Zr₃Ba₂O₈(110) (C2/m), 17.2 Å thick layer by MACE-MPA-0+D3(BJ) (machine-learned potential) -> surface energy 0.94 J/m2
ZnCdMgSe₃(101̄0) (P6₃mc), 3.6 Å thick layer by GAM -> electron affinity 3.45 eV
Al₅GaAs₅Sb (Pm), selenium incorporated on the arsenic sublattice (Se_As) (site 5 of 5), substituted fraction x = 1/20 by PBEsol -> calculated widest gap near the Fermi level 0.667 eV, calculated gap between filled and empty levels 0.000 eV
GaIn₂NaF₆ (Fm3̄m) by HSE06 -> calculated widest gap near the Fermi level 4.189 eV, calculated gap between filled and empty levels 4.189 eV
L12 SnPd₃, calcium incorporated on the palladium sublattice (Ca_Pd), substituted fraction x = 1/24 by PBEsol (remark: doubtful) -> substitution energy 0.03 eV
RhYMg(101̄0) (P6̄2m), 18.8 Å thick layer by optB88-vdW -> calculated band gap 0.00 eV
Cr₂Mo (Fd3̄m), neutral molybdenum-on-chromium antisite defect (Mo_Cr), 24-site supercell by r²SCAN -> mean outward shift of the defect site's first shell of neighbours 0.085 Å, largest shift of a host atom 0.090 Å
SnGe₄Se₂Te₃(112̄0) (R3m), 4.1 Å thick layer by MACE-MPA-0 (machine-learned potential) -> surface energy 0.13 J/m2
In₆N₂P₃As (P3m1), carbon incorporated on the nitrogen sublattice (C_N) (site 2 of 2), substituted fraction x = 1/8 by WC (remark: doubtful: the moment doesn't fit the electron count, so bands are partly filled on this k-mesh) -> net spin moment of the cell 0.520 μB, largest spin moment on one atom 0.088 μB
BiZn₂SbN₄ (Pmn2₁) by HSE06 -> calculated band gap 1.63 eV
RuV₃(110) (Fm3̄m), 4.2 Å thick layer by PBEsol (remark: doubtful) -> density of states within about 0.2 eV of the Fermi level 1.026 states/eV per atom
GaFe₅V₄ (P4/mmm) by MS-PBEl -> density of states within about 0.2 eV of the Fermi level 0.759 states/eV per atom, spin polarisation near the Fermi level 57.17 %, largest spin moment on one atom 1.355 μB